First-principles data

At the r2SCAN molecular dynamics level, a lattice In atom given an initial recoil energy in ordered In₀.₅Ga₀.₅As (CuAu-ordered zinc blende structure, bonded to 4 As, 144-atom cell at 0 K, kicked along [0.59 -0.24 1], 47° from pointing at a bonded neighbour, on a line that passes 1.1 Å from the As atom 4.7 Å ahead, one trajectory after a recoil of 13.1 eV) shows a potential energy relative to the perfect crystal at 76.1 fs of 7.27 eV, a potential energy relative to the perfect crystal at 111.08 fs of 7.94 eV, a potential energy relative to the perfect crystal at 169.88 fs of 9.78 eV, a potential energy relative to the perfect crystal at 252.38 fs of 9.08 eV, a potential energy relative to the perfect crystal at 376.92 fs of 7.75 eV and a potential energy relative to the perfect crystal at 556.92 fs of 8.12 eV.